According to r2SCAN+U, Mg6Ni4Mn5O20 [C2, No. 5] has a V/N of 10.3 Å^3/atom.
According to r2SCAN+rVV10, YPSe3 [Pna21, No. 33] has a V/N of 25.0 Å^3/atom.